DFT results

DD-PBE0 on HSE06 geometries predicts that a beryllium-for-silicon substitution neighboring a fluorine interstitial (Be_Si–Fᵢ) in 4H-SiC (4H polytype, charge 0, spin 1/2, on the hexagonal site of Si, about Cs symmetry, nucleus: Si with 4 C at 1.85 to 1.91 Å, 1.85 Å from the atom with the most spin, mean of 2 alike) (remark: the isotropic part lacks core polarization) has an isotropic part of the ²⁹Si hyperfine tensor of 27.2 MHz and a ²⁹Si dipolar hyperfine coupling T (A∥ = a_iso + 2T) of 0.42 MHz.
DD-PBE0 on HSE06 geometries predicts that a substitutional silver atom (Ag_Si) in diamond cubic Si [Fd-3m, no. 227] (charge +1, spin 1, about Cs symmetry, nucleus: Si with 3 Si at 2.33 to 2.35 Å and 1 Ag at 2.49 Å, with the most spin) (remark: the ground state is unsure; the isotropic part lacks core polarization) has an isotropic part of the ²⁹Si hyperfine tensor of -43.1 MHz and a ²⁹Si dipolar hyperfine coupling T (A∥ = a_iso + 2T) of -17.7 MHz.